an In dangling bond with two P and one O back bonds near the interface between Al2O3 and In-terminated InP(001) (0.4 Å into the InP from interface 2, the lower cation-terminated (001) face of InP against Al2O3, total charge 0, reaction: In-H + H′2 → In-H′ + HH′) was studied in HISS (remark: one path at one site in one model; the products have a lower arrangement; not checked against measurements), where its reverse energy barrier equals 0.57 eV and its reaction energy ΔEr (EFS − EIS) equals 0.20 eV.
An O atom (neighbours Ga at 1.77 Å (which has 4 O), Ga at 1.78 Å (4 O); 1.89 Å from the defect) at an O vacancy (charge +2; the missing O was bonded to 3 Ga; nearest metals Ga at 2.4 Å, Ga at 2.7 Å, Ga at 2.8 Å, Ga at 3.0 Å and Ga at 3.0 Å) in amorphous Ga2O3 (a-Ga2O3) (1 eV broadening, energy scale calibrated to ZnO's measured peak) was studied in r2SCAN with half a core hole (remark: such values missed their lab check; a learned potential made the glass), where its photon energy at which the O K-edge absorption cross section first reaches 0.25 Mb equals 531.27 eV, its center of mass of the O K-edge XAS spectrum between 528 and 548 eV equals 539.14 eV, its O K-edge XAS peak position (1st of 5 peaks) equals 533.8 eV, its energy of the 2nd of 5 peaks in the O K-edge XANES equals 536.2 eV, its photon energy at the 3rd of 5 O K-edge absorption maxima equals 538.0 eV and its O K-edge XAS peak position (4th of 5 peaks) equals 541.2 eV.
An O atom (of a hydroxyl; neighbours Ga at 1.88 Å (which has 5 O), Ga at 1.98 Å (5 O); H at 0.969 Å; 0.97 Å from the defect) at interstitial H (charge -1; as a hydroxyl; nearest metals Ga at 2.3 Å, Ga at 2.3 Å, Zn at 2.8 Å, Zn at 3.0 Å and In at 3.0 Å) in amorphous 1:2:1 indium-gallium-zinc oxide was studied in HSE06 on r2SCAN geometries (remark: such values missed their lab check; a learned potential made the glass; metals trap two of the electrons, and in HSE06 such forms are almost never as stable as charge +1; includes a lasting rearrangement of the glass; the sign means little, as η is near 1), where its NQCC C_Q for ¹⁷O equals 6.75 MHz and its EFG asymmetry parameter η equals 0.83.
Iron at an interstitial site (Fe_{i}) in monoclinic HfO2 (net spin 3 μB at charge +1 and 2 μB at charge 0) was studied in DFT-HSE06 (remark: a lower electronic state was found; one vibration describes it poorly; the host also self-traps holes; such values missed their lab check), where its luminescence band width at 0 K for capture of a hole by the defect with charge 0 equals 0.39 eV.
Within DD-r2SCAN, an arsenic–lithium defect pair (AsN–LiGa) in hexagonal GaN (in its lowest form at each charge) (remark: not checked against measurements) is found to have an ε(-/2-) − Ev of 2.42 eV, a pressure coefficient of the (-1/-2) transition level relative to the valence band maximum of 14 meV/GPa and a pressure dependence of the (-1/-2) level depth below EC, d(EC − ET)/dP of 24 meV/GPa.
An I atom (in HfI2; bonded to Hf, and to Ni of the surface; one of 2 alike) of reacted HfI4 (split into HfI2 (on Ni and Si), I (on Ni) and I (on Si)) on pristine NiSi(010) in the Pnma setting with b as the smallest lattice parameter (coverage 0.89 per nm²) was studied in RPBE ΔSCF on r2SCAN+rVV10 geometries (remark: not checked against measurements; the thin slab distorts; the surface is metastable, as it has a lower form; other products may be lower), where its ΔBE(I 3d5/2) vs. I bonded to Hf in HfI4(g) (adsorbate-free surface work function Φ added) equals -2.29 eV.
Within DFT-HSE06, Hf on Al's site next to interstitial N in wurtzite AlN (P63mc) (charge +1, spin 1/2, about C1 symmetry) is found to have an integrated spin density summed over all Al sites of 0.07 electrons, an integrated spin density summed over all Hf sites of -0.01 electrons and an integrated spin density summed over all N sites of 0.95 electrons.
Within r2SCAN-D4//ωB97X-D3(BJ), the gas-phase protolysis Al(C2H5)(NH2)2 + NH3 → Al(NH2)3 + C2H6 (remark: the same calculation in ωB97M-V missed its lab check on activation energies) is found to have an enthalpy of activation at 298 K (singlet pathway, from separated reactants) of 23.1 kJ/mol.
The reaction F* + H* → HF(g) (recombinative desorption) at two bonded surface atoms (Si-F and C-H) on otherwise H-covered 4H-SiC(11-20) (1.07 nm² cell) was studied in r2SCAN+rVV10 (remark: charges from the smooth valence density), where its Bader charge on the reacting C atom in the transition state equals -2.63 e, its Bader charge on the reacting Si atom in the transition state equals 2.63 e, its Bader charge on the reacting F atom in the transition state equals -0.79 e and its Bader charge on the reacting H atom in the transition state equals 0.70 e.
Si2H6 decomposition (Si2H6* → 2 SiH3*) on Si-terminated CoSi2(111) predosed with 6.3 CH2CHCH2 per nm² (1.12 nm² cell) was studied in r2SCAN+rVV10//rev-vdW-DF2 (remark: the same calculation in rev-vdW-DF2 missed its lab check on clean surfaces' barriers; the surface itself rearranges; the layer rearranges into a higher form than its reference, and a lower one may exist; the search may have missed a lower arrangement of the layer; no saddle, and the path may rise further), where its proposed-path E_max relative to infinitely separated product adsorbates equals 1.99 eV.
a single Na adatom on bare α-quartz SiO2(0001), closed by siloxane bridges was studied in r2SCAN+rVV10 (remark: this method missed its lab check on barriers; the search for paths was incomplete; a saddle lies slightly off the traced path), where its hopping barrier along the easiest diffusion direction equals 0.079 eV.
An O atom (bonded to 1 In and 2 Ga at 1.85 to 2.23 Å) in amorphous In-Ga-O with In:Ga = 1:2 (defect-free, quenched sample 7) was studied in HSE06 on r2SCAN geometries (remark: such values missed their lab check; a learned potential made the glass), where its NQCC C_Q for ¹⁷O equals -5.26 MHz.
Within DFT-PBEsol, Sc,Cl-codoped polar orthorhombic ZrO2 (Pca2₁) with Sc on 6.25% of cation sites and Cl on 3.12% of anion sites (stress-free, one quasi-random Zr30Sc2O62Cl2 cell) (remark: not checked against measurements) is found to have an a of 5.281 Å, a unit-cell parameter b of 5.075 Å and a cell length c of 5.093 Å.
Within DFT-PBEsol, the band of the Si-N stretch of NH2 bonded to Si (2 modes per cell) at the reacting site after the step N-H* + Si(nPr)(OMe)3 → N-Si(nPr)(OMe)2* + MeOH on β-Si3N4(0001) with NH2 and NH coverages of 6.0 and 6.0 nm⁻² (1.5 nm² cell) (remark: such values missed their lab check in r2SCAN+rVV10; the product may have lower forms) is found to have an intensity-weighted harmonic frequency ΣI_iω_i/ΣI_i of 833 cm-1.
Within HISS, a tantalum dopant on an indium site (TaIn) in zinc-blende InP (net spin 0 μB at charge +2 and 1 μB at charge +1) (remark: such values missed their lab check) is found to have a vertical photoluminescence energy for electron capture at charge +2 of 0.97 eV, a vertical photoionization energy for electron emission from charge state +1 of 1.34 eV, a vertical emission energy for radiative capture of a hole by the defect in charge state +1 of 0.39 eV and a vertical photoionization energy for hole emission from charge state +2 of 0.76 eV.
Within DFT-HSE06, a boron–nitrogen defect pair (BC–NC) in C (No. 227) (charge -1, spin 1/2, about Cs symmetry, nucleus: C with 4 C at 1.48 to 1.55 Å, 1.48 Å from the atom with the most spin, mean of 2 alike) is found to have an isotropic HFCC for ¹³C of -23.7 MHz, a b(¹³C) (where A∥ = a + 2b) of 0.84 MHz, a net spin within the atom's Voronoi cell of -0.003 electrons, a s-projected spin magnetization within the atom's PAW sphere of -0.004 electrons and a p-projected spin magnetization within the atom's PAW sphere of -0.016 electrons.
Within rev-vdW-DF2, adsorbed CH3C(CH2)NH2 on Pt(111) is found to have a ΔE_ZPE upon adsorption of 0.08 eV, a sum of net atomic Bader charges over the adsorbate of 0.19 e, a Δφ on adsorption at 1.29 nm² per adsorbate of -1.12 eV and a maximum harmonic vibrational wavenumber of the adsorbate of 3378 cm-1.
the loss of one O atom from adsorbed MoO2I2 to the Mo(110) surface, leaving MoOI2* and O*, at a CO precoverage of 10.7 per nm² (1.12 nm² cell) was studied in optB88-vdW//rev-vdW-DF2 (remark: the same calculation in rev-vdW-DF2 missed its lab check on clean surfaces' barriers; the layer rearranges into a higher form than its reference, and a lower one may exist; the saddle has no imaginary mode on a rigid slab), where its forward barrier Ea,fwd, referenced to the adsorbed reactant equals 0.74 eV.
Within harmonic transition-state theory on r2SCAN+rVV10//rev-vdW-DF2, the surface reaction O2(ad) → 2 O(ad) on Ru(0001) with coadsorbed CO (5.9 nm⁻²) (1.02 nm² cell) (remark: the same calculation in rev-vdW-DF2 missed its lab check on clean surfaces' barriers; any barrier to entering the layer is left out; no saddle, as the path falls straight to the products) is found to have a base-10 logarithm of the reaction probability per incident gas molecule at 300 °C, if not blocked by the layer of 0.0.
Vanadium hopping between interstitial positions in HfB2 (No. 191) was studied in DFT-r2SCAN (remark: not checked against measurements), where its barrier to migration parallel to the (001) plane equals 1.39 eV, its Em (3D) equals 1.41 eV, its true interstitial energy above the ground-state configuration on a host lattice site equals 0.50 eV and its activation energy for migration as a true interstitial, with no stop on a host atom's site equals 0.88 eV.
A Ga atom (neighbours O at 1.85, 1.86, 1.90 and 2.21 Å; H at 1.67 Å; nearest metal Ga at 2.94 Å; 1.67 Å from the defect) at an O vacancy holding two H (charge 0; as two H on metals; the missing O was bonded to 3 Ga; nearest metals Ga at 1.9 Å, Ga at 1.9 Å, Ga at 2.1 Å, Ga at 3.1 Å and Ga at 3.6 Å) in amorphous In-Ga-O with In:Ga = 1:5 was studied in HSE06 on r2SCAN geometries (remark: such values missed their lab check; a learned potential made the glass), where its nuclear quadrupole coupling constant C_Q of ⁷¹Ga equals 15.4 MHz and its EFG asymmetry parameter η equals 0.74.
Vacancy-mediated migration of beryllium in WC (No. 187) (on W's site, paired with a vacancy of W, rich limits set by the pure elements or spontaneous vacancies, ignoring other compounds) was studied in PBEsol on r2SCAN geometries (remark: the same calculation in r2SCAN missed its lab check; may not be converged with the cell's size; diffusion in real samples may be far faster), where its diffusion activation energy at the equilibrium vacancy concentration under W-rich conditions equals 9.28 eV and its diffusion activation energy at the equilibrium vacancy concentration under C-rich conditions equals 8.79 eV.
A Zn atom (bonded to 4 O; 3.86 Å from the defect) at an O vacancy (charge 0; the missing O was bonded to 3 Zn; nearest metals Zn at 1.5 Å, Zn at 1.7 Å, Zn at 1.7 Å, Zn at 2.9 Å and Zn at 3.2 Å) in amorphous In-Zn-O with In:Zn = 1:2 was studied in LAK on r2SCAN geometries (remark: such values missed their lab check; a learned potential made the glass), where its C_Q (e²qQ/h) of ⁶⁷Zn equals 15.9 MHz.
(K,Ta)-substituted perovskite CaTiO3 with 4 K_Ca and 4 Ta_Ti in a 8-f.u. cell (one quasi-random cell, stress-free) was studied in r2SCAN+rVV10 (remark: not checked against measurements; the perovskite cell's tilts and polarity may come from its cation order), where its ΔE vs. 0.5 CaTiO3 (perovskite) + 0.5 KTaO3 (perovskite) equals 174.2 meV per formula unit.
a free-standing α-Al2O3(0001) thin film (corundum, R-3c, 7 cation layers) (indexed on a 4.8 × 4.8 × 13.0 Å cell, 2×2 cell, bare, doped with 1 Sc for Al per 78 Å² cell, dopants in the middle layers) was studied in r2SCAN on r2SCAN+rVV10 geometries (remark: not checked against measurements), where its solution energy (taking up bixbyite Sc2O3 and giving off corundum) equals 1.096 eV per Sc and its absolute change in vacuum-level offset upon doping equals 0.16 eV.
Within r2SCAN+rVV10, one NO molecule in amorphous SiBCN with 8 at.% H (Si28B24N54C8H10 model) (at one cell's bottleneck, in a ring of 8 Si, 3 B and 11 N atoms, centred 1.95 Å from the nearest atom of the undisturbed glass, closest contact O to H 2.00 Å) (remark: not checked against measurements; the glass is a bond-switching model; the search can miss sites where the gas takes an electron or reacts; for the intact gas, which may also react with the glass) is found to have a permeation barrier (highest point on the lowest-barrier path through the glass, relative to the free gas) of 0.68 eV and a zero-point energy correction to the permeation barrier of 0.05 eV.
A Zr atom (bonded to 6 O at 2.02 to 2.27 Å and 1 Cl at 2.57 Å; bonded to the added Cl; 3.5 Å into the monoclinic ZrO2(010) from the electrode's outer plane) at interstitial Cl (2.3 Å into the monoclinic ZrO2(010) from the electrode's outer plane) in a stack of MIM structure with a monoclinic ZrO2(010) dielectric, TiN(001) electrodes and 5.5 × 10¹⁴ cm⁻² of excess O was studied in LAK ΔSCF on r2SCAN geometries (remark: atoms' shifts narrowly missed their lab check; one small model of the interface; without the defect, a final state screened by an electron from the metal, up to 1 eV under the poorly screened one; a final state screened by an electron from the metal, up to 1 eV under the poorly screened one), where its defect-induced shift in the Zr 3d binding energy of the same atom equals 0.05 eV.
Ga in place of one Sc atom 2.6 Å below the Sc-terminated ScSi(010) surface (axes c < a < b) was studied in RPBE on rescaled rev-vdW-DF2 geometries (remark: the same calculation in rev-vdW-DF2 missed its lab check on pure metals; run without spin, though it may be magnetic), where its formation energy of substitutional Ga at the Sc site relative to GaH3(g) − 3/2 H2(g) and Sc(s) equals 1.48 eV.
The reaction AsH2C(CH3)3(g) + Cl* → AsHC(CH3)3* + HCl(g) (exchange with a surface group; the molecule's H atom bonds to the surface group's Cl atom, and the rest of the molecule stays on the surface) at a surface In atom at the trench's edge on otherwise pristine InAs(001)-(2×4)β2 (a neighbouring As bears H, 2.96 nm² cell) was studied in transition-state theory on r2SCAN+rVV10 (remark: not checked against measurements; a lower path may exist; the products lie above the transition state; the saddle may be that of another motion), where its log10[k(400 °C)/s⁻¹], starting from the adsorbed state equals 3.6, its log10[k(550 °C)/s⁻¹], starting from the adsorbed state equals 5.5 and its log10[k(700 °C)/s⁻¹], starting from the adsorbed state equals 6.7.
Within DFT-r2SCAN, an O atom (neighbours In at 2.12 Å (which has 5 O), In at 2.15 Å (5 O), In at 2.21 Å (5 O), In at 2.58 Å (7 O)) in amorphous In-Ga oxide (In:Ga = 3:1) (defect-free, quenched sample 5) (remark: not checked against measurements; a learned potential made the glass) is found to have an initial-state oxygen 1s core-electron binding energy minus its mean value in the film without defects of -0.40 eV.
An O atom (bonded to 4 In at 2.15 to 2.34 Å) in amorphous In2O3 (a-In2O3) (defect-free, quenched sample 5) was studied in DFT-r2SCAN (remark: such values missed their lab check; a learned potential made the glass), where its NQCC C_Q for ¹⁷O equals -3.21 MHz and its EFG asymmetry parameter η equals 0.75.
Within DFT-PBEsol, the band of the symmetric C-H stretch of CH2 bonded to C and N (one mode per cell) at the reacting site after the step Si-H* + Hf(NEtMe)4 → Si-Hf(NEtMe)3* + HNEtMe on hydrogen-terminated Si0.5Ge0.5(100) (2×1 reconstruction, one hydrogen atom at each end of every dimer) (1.2 nm² cell) (remark: one random arrangement of the alloy; the product may have lower forms) is found to have a mean length of the bonds involved in the stretch of 1.116 Å.